Calculated properties

DFT (LDA) run on Y:ZrO2 in the antipolar Pbca phase, 6.25 cation% Y, with compensating V_O on 1.56% of O sites, clamped to the polar phase's (111) plane at +3% biaxial strain, in its own lowest orientation, one quasi-random Zr30Y2O63 cell (remark: not checked against measurements) finished: ΔE relative to the m-phase film = 34.0 meV per formula unit
r²SCAN-D4//ωB97X-D3(BJ) run on the gas-phase dissociative ionization e⁻ + CrO → Cr + O⁺ + 2 e⁻ (remark: not checked against measurements) finished: thermochemical reaction threshold ΔE(0 K) = 18.36 eV
PBEsol on HSE06 geometries run on rutile TiO2 (space group P42/mnm), W on Ti's site, charge +1, spin 1/2, about D2h symmetry, nucleus: O with 3 Ti at 1.94 to 1.97 Å, 4.62 Å from the atom with the most spin, mean of 4 alike finished: isotropic hyperfine interaction with the oxygen-17 nucleus = 0.65 MHz, ¹⁷O dipolar hyperfine coupling T (A∥ = a_iso + 2T) = -0.45 MHz, integrated spin magnetization in the atom's Voronoi volume = 0.002 electrons
ωB97M-V//r²SCAN+rVV10 with a CCSD(T) cluster correction run on hydroxylated low-cristobalite SiO2(101) with 4.9 non-geminal silanols per nm², etch step (*O)2(*S)SiF + HF(g) + H2O(g) → (*O)(*S)SiF2 + *OH + H2O(g) (HF breaking the Si-O back bond, with H2O as the proton's relay; S in place of one of the site's O neighbours), 1.63 nm² cell (remark: not checked against measurements) finished: combined adsorption energy of the two reactant molecules before reaction (negative = exothermic) = -1.07 eV, reaction energy at infinite separation of both reactants and products = 0.17 eV, final-state energy before desorption, relative to the separated reactants = -0.20 eV
ωB97X-D3(BJ) run on post-reaction complex for the gas-phase silyl transfer Al(CH3)2Cl + SiH4 → Al(SiH3)(CH3)2 + HCl, singlet finished: d(H–Cl) for the bond formed by the reaction = 1.29 angstrom, Mayer bond order of the H–Cl bond formed in the reaction = 0.92
RPBE on r²SCAN geometries run on HCl-modified Si(100) (0.8 HCl nm⁻² added to the bare p(2×2) buckled-dimer surface), recoil ejection of Cl from the surface, kick along the outward normal to the Cl atom, which has 1 Cl-Si bond to the surface and is outermost, 1.18 nm² cell at 0 K (remark: the same calculation in r2SCAN missed its lab check on differences between elements' cohesive energies) finished: ΔE for removal of neutral Cl to infinity (all atoms frozen) = 3.87 eV
DD-PBE0 on HSE06 geometries run on ordered Hf0.5Zr0.5O2 (space group Pc), (N(O)–V(O)) defect complex, polar orthorhombic phase, Hf and Zr in alternate (001) planes, charge 0, spin 1/2, on the O site with 1 Hf and 2 Zr at a mean 2.11 Å and the O site with 2 Hf and 2 Zr at a mean 2.19 Å, about C1 symmetry, nucleus: Hf with 6 O at 2.06 to 2.27 Å and 1 N at 2.15 Å, 6.1 Å from the atom with the most spin finished: integrated spin magnetization in the atom's Voronoi volume = 0.010 electrons
rev-vdW-DF2//r²SCAN+rVV10 run on otherwise uncovered (11-20) surface of GaN, reaction H2(g) + CH3* → H* + CH4(g) (exchange with a surface group; the molecule's H atom bonds to the surface group's C atom, and the rest of the molecule stays on the surface) at a surface Ga atom, a neighbouring N bears H, 1.14 nm² cell (remark: not checked against measurements; a state may be no true minimum) finished: ΔE_ads before reaction (negative if bound) = -0.07 eV
HSE06 on r²SCAN geometries run on amorphous InGaZnO4 of low density (5.53 g/cm³), In atom (bonded to 5 O; 3.62 Å from the defect) at interstitial H (charge +1; as a hydroxyl; nearest metals Zn at 2.4 Å, Zn at 2.4 Å, Zn at 2.4 Å, Ga at 2.4 Å and In at 2.7 Å) (remark: such values missed their lab check, which had only other elements; a learned potential made the glass) finished: C_Q(¹¹⁵In) = 232 MHz
ωB97M-V//ωB97X-D3(BJ) run on gaseous InCl2(Me-amd), name: dichloro(N,N'-dimethylacetamidinato)indium (remark: not checked against measurements) finished: ionisation energy (vertical) = 8.49 eV, adiabatic ionization potential = 8.10 eV, electron affinity E(optimized neutral) − E(optimized anion) = 1.07 eV, vertical detachment energy of the anion = 2.54 eV
PBE0-D3(BJ)//ωB97X-D3(BJ) run on dissociation of ScOF into ScO and F in the gas phase (remark: not checked against measurements) finished: ΔE_diss(0 K) = 5.90 eV
ωB97X-D3(BJ) run on gaseous PCl2⁺, singlet, cation of: phosphorus dichloride finished: zero-point energy correction = 0.097 eV
PBE0-D3(BJ) run on gas-phase reaction SbBr → Sb + Br finished: bond dissociation enthalpy, ΔH_298 = 263.2 kJ mol⁻¹, entropy of reaction, ΔS_rxn (T = 298 K, P = 1 bar) = 94 J/(mol K)
transition-state theory on rev-vdW-DF2//r²SCAN+rVV10 run on bare Ru(0001), reaction Ta(NtBu)(NMe2)3 → C10H26N4Ta* + H* (by C-H scission; Ta(NtBu)(NMe2)3 = (tert-butylimido)tris(dimethylamido)tantalum) at a full inhibitor layer of aniline (bound by aniline → C6H6N* + ½ H2; 1.9 per nm²), 1.57 nm² cell, gas at 10 Pa (remark: not checked against measurements; assumes that the H is carried off; with estimated vibrations) finished: log10 of the net rate per site in s⁻¹ at 150 °C, ignoring competing reactions = -3.0, log10 of the net rate per site in s⁻¹ at 250 °C, ignoring competing reactions = -3.8, log10 of the net rate per site in s⁻¹ at 350 °C, ignoring competing reactions = -4.3
DFT-r2SCAN run on In-Ga-Zn oxide (amorphous, 1:3:2 metal atomic ratio), In atom (with a share of the trapped electrons; neighbours O at 2.25, 2.30, 2.35, 2.56 and 2.64 Å; nearest metal Zn at 2.84 Å; 3.27 Å from the defect) at interstitial H (charge -1; as a hydroxyl; nearest metals Ga at 2.3 Å, Zn at 2.6 Å, Ga at 2.7 Å, Zn at 2.9 Å and Zn at 3.3 Å) (remark: not checked against measurements; a learned potential made the glass; metals trap two of the electrons, and in HSE06 such forms are almost never as stable as charge +1; without the cell's charged background, about 0.2 eV higher per unit of positive charge; with the core hole its sign may differ) finished: In 1s BE shift (initial state only) vs. mean In BE of the defect-free film = 0.25 eV, In 1s BE shift (initial state only, same atom, defective minus pristine) = 0.20 eV
DFT-r2SCAN run on Sc-doped wurtzite AlN with Sc on 8.33% of cation sites, (0001) film at -2% biaxial strain, one quasi-random Al44Sc4N48 cell, uniform polarization reversal through the layered hexagonal structure (remark: the same calculation in r2SCAN+rVV10 missed its lab check; real films switch at far lower fields) finished: Ec,int from the path's maximum slope, forward direction = 43.4 MV/cm, homogeneous-switching coercive field from the path's steepest slope, backward = 43.4 MV/cm
r²SCAN+rVV10 run on substitutional Cl on the S site in a freestanding puckered SnS monolayer (remark: an unsure charge correction; such values missed their lab check) finished: E(−/2−) - E_VBM = 2.37 eV, E_CBM - E(−/2−) = -0.50 eV, (-1/-2) transition level referenced to vacuum = -2.58 eV
r²SCAN+rVV10 run on polar orthorhombic (Pca21) ZrO2 with La on 6.25% of the cation sites, Gd on 6.25% of the cation sites and compensating vacancies on 3.12% of the O sites, stress-free, one quasi-random Zr28La2Gd2O62 cell (remark: the polar phase is strongly distorted) finished: effective number of nearest neighbors of O = 3.3, average bond length of O = 2.155 angstrom
r²SCAN+rVV10 run on bare Co(0001), reaction Ru(tmm)(CO)3 → C7H5O3Ru* + H* (by C-H scission; Ru(tmm)(CO)3 = tricarbonyl(trimethylenemethane)ruthenium) at a full inhibitor layer of butanethiol (bound by BuSH → C4H9S* + ½ H2; 6.1 per nm²), less one molecule per cell,, 1.47 nm² cell finished: C–H distance between the reacting atoms in the transition state = 1.63 angstrom, H–Co distance between the reacting atoms in the transition state = 1.55 angstrom, C–Co distance between the reacting atoms in the transition state = 1.89 angstrom
HSE06 on r²SCAN+rVV10 geometries run on rock salt GaN with Mg on 4.17% of the cation sites and Hf on 4.17% of the cation sites, stress-free, one quasi-random Ga44Mg2Hf2N48 cell (remark: this method missed its lab check) finished: calculated E_gap (counting any defect levels) = 2.01 eV
rev-vdW-DF2 run on CH3CHCH* on W(110) (remark: some starts fell apart, so it may be short-lived) finished: net QTAIM charge on the adsorbate = -1.04 e, change in work function due to adsorption of one adsorbate per 1.14 nm² = -0.43 eV, highest harmonic vibrational frequency of the adsorbate = 3012 cm⁻¹
ωB97M-V//ωB97X-D3(BJ) run on gas-phase electron–SnOF2 collision process yielding the SnOF⁺ fragment ion, a neutral F atom and 2 free electrons (remark: not checked against measurements; a ground state's spin is unsure) finished: thermochemical reaction threshold ΔE(0 K) = 13.81 eV
LC-ωPBE run on N dangling bond bonded to two Ga and one Al, close to the interface of Si3N4 on polar Al0.25Ga0.75N faces, 1.0 Å into the Al0.25Ga0.75N from interface 2, the N face, (000-1), of Al0.25Ga0.75N against Si3N4, total charge 0, reaction: N• + H2 → N-H + H (remark: one path at one site in one model; the dangling bond's spin starts on another atom; the bonds that change differ from those named; the released atom ends up bonded, not free; an end point may not be fully relaxed; the path dips below its end; not checked against measurements) finished: final-state energy, EFS, with the bare neutral dangling bond and H2 in the gas phase as the energy zero = 0.14 eV
optB88-vdW//rev-vdW-DF2 run on SiHCl2/HfSi(210) (Si termination, lattice parameters b < c < a) (remark: the same calculation in rev-vdW-DF2 missed its lab check) finished: formation energy relative to HCl(g), SiH4(g) and H2(g) = -3.34 eV